First-principles data

| Crystal | Case | Functional | Remark | Segregation energy at the most stable site, relative to a substitutional site in bulk NiSi (negative = favorable segregation) [eV] |
|---|---|---|---|---|
| Cl substituting for Si at the (101) twin boundary in MnP-type NiSi | one solute atom per 1.01 nm² | RPBE | not checked against measurements | -0.56 |